DFT results

As2 Mg1 Na2 Zn1 (P4̄m2, #115), biaxial ε_∥ = +2%, (001) plane
functional: PET-MAD-S 1.6 (machine-learned potential)
mean atomic volume: 21.8 Å³ per atom